ReOBr4 in No. 87 | r2SCAN+rVV10 | field gradient Vzz (Re): -24.4 ×10²¹ V/m² | field gradient's asymmetry (Re): 0.00 | quadrupole coupling size (Re): 1144 MHz | highest NQR line (Re): 343 MHz | field gradient Vzz (O): 1.18 ×10²¹ V/m² | field gradient's asymmetry (O): 0.00
Pt8Ca3Sb in No. 160 | r²SCAN | field gradient Vzz (Sb): 1.06 ×10²¹ V/m² | field gradient's asymmetry (Sb): 0.00 | quadrupole coupling size (Sb): 14.0 MHz | highest NQR line (Sb): 4.19 MHz
Sc4SbAsTe2 in No. 10 | r²SCAN | field gradient Vzz (Sb): 0.31 ×10²¹ V/m² | field gradient's asymmetry (Sb): 0.71 | quadrupole coupling size (Sb): 4.06 MHz | highest NQR line (Sb): 1.13 MHz | field gradient Vzz (As): -0.54 ×10²¹ V/m² | field gradient's asymmetry (As): 0.42
AgBa5Si2 in No. 140 | r²SCAN | field gradient Vzz (Ag): -8.05 ×10²¹ V/m² | field gradient's asymmetry (Ag): 0.00 | field gradient Vzz (Si): 2.13 ×10²¹ V/m² | field gradient's asymmetry (Si): 0.38